Computed values

- GdCo5 in P6/mmm: WC (remark: not the ground state) magnetic moment 2.3 μB/atom [experiment: saturation moment per atom = 0.267 μB (CaCu5 type, 4.2 K)]
- nickel: GGA-PBEsol magnetic moment 0.6 μB/atom [experiment: saturation moment per atom = 0.604 μB (extrapolated to 0 K)]
- CoCu in C2/m, (100) surface, 16.2 Å film: DFT-LDA magnetic moment 0.8 μB/atom
- Ni-Cu compound NiCu2, (111) surface slab, about 13 Å thick, with Pt for the outermost Cu: GGA-PBE magnetic moment 0.2 μB/atom
- iron, (001) surface slab, about 10 Å thick: GGA-PBE magnetic moment 2.5 μB/atom
- Fe3Al2Si3 in P-1, (100) surface, 8.4 Å film: GGA-PBEsol magnetic moment 0.2 μB/atom
- Fe2B in I4/mcm: GGA-PBEsol magnetic moment 1.1 μB/atom [experiment: saturation moment per atom = 1.27 μB (0 K, absolute saturation)]
- manganese zinc sulfide Mn2ZnS3 in Immm, No. 71, (001) surface, 21.4 Å film: HSE03 (remark: not the ground state) magnetic moment 1.7 μB/atom
- Mn-Co-Pt-Ni compound MnCoPtNi, (110) surface slab, about 8 Å thick (on the ordered crystal's own axes): r²SCAN magnetic moment 1.7 μB/atom
- SbTiO3 (11-20) in R3m, No. 160, 5.6 Å film: DFT-LDA magnetic moment 0.0 μB/atom
- Co-Ni-Al compound Co2NiAl in I4/mmm, No. 139, (100) surface, 3.6 Å film: GGA-PBE magnetic moment 0.9 μB/atom
- iron platinum (11-20) in R-3m, No. 166, 8.1 Å film: GGA-PBEsol magnetic moment 1.7 μB/atom
- MnCs2HF5 in I4mm, No. 107: r²SCAN magnetic moment 0.3 μB/atom
- CsCl-type SiCo in Pm-3m: r²SCAN magnetic moment 0.5 μB/atom
- Mn-Sn compound Mn3Sn in P63/mmc, No. 194: GGA-PBE magnetic moment 1.3 μB/atom
- face-centered cubic cobalt (001), 3.5 Å film: GGA-PBE magnetic moment 1.8 μB/atom
- potassium hexachloromolybdate(IV) in Fm-3m, No. 225, (111) surface, 11.2 Å film: revPBE magnetic moment 0.2 μB/atom
- CoFe, (001) film, about 8 Å thick ({110} on the underlying cubic axes): AM05 magnetic moment 2.2 μB/atom
- Fe-Co-Mn compound FeCoMn2 in F-43m, No. 216: LDA (VWN) magnetic moment 1.7 μB/atom
- manganese nickel phosphide MnNiP in Pnma, No. 62, (010) surface, 6.9 Å film: GGA-PBE magnetic moment 1.0 μB/atom
- Fe-Ni compound Fe3Ni2, (001) surface slab, about 13 Å thick ({100} on the underlying tetragonal axes): GGA-PBE magnetic moment 1.8 μB/atom
- Zr-Nb-Mn-Al compound Zr2NbMn8Al in P3m1, No. 156: GGA-PBEsol (remark: doubtful: differences from other cells or methods may come from unequal k-meshes, smearings or other settings) magnetic moment 0.1 μB/atom
- zirconium tantalum ruthenium oxide Zr2TaRuO8 in Imm2, No. 44: GGA-PBE magnetic moment 0.1 μB/atom
- iron rhodium germanide FeRhGe in P-62m, No. 189: rev-vdW-DF2 magnetic moment 0.9 μB/atom
- PtNi2 in Immm, (001) surface, 11.6 Å film: GGA-PBEsol magnetic moment 0.6 μB/atom
- titanium iron antimonide TiFeSb in F-43m, No. 216: GGA-PBEsol magnetic moment 0.3 μB/atom
- CrLiSSe (11-20) in R3m, No. 160, 7.2 Å film: AM05 magnetic moment 0.8 μB/atom
- Al3Co6TaNiTi in Pmm2, No. 25: DFT-LDA magnetic moment 0.2 μB/atom
- Co-Ni-Cu compound Co2Ni2Cu, (001) surface slab, about 12 Å thick (on the ordered crystal's own axes), with Pt for the outermost Co: PW91 magnetic moment 0.6 μB/atom
- L10 GaMn (110), 3.8 Å film: GGA-PBEsol magnetic moment 1.6 μB/atom
- potassium magnesium nickel fluoride K4MgNi3F12 in Im-3m, No. 229: r²SCAN (remark: not the ground state) magnetic moment 0.3 μB/atom
- hafnium zirconium vanadium selenide HfZr2VSe8 in C2/m, No. 12: PBE+D3(BJ) magnetic moment 0.1 μB/atom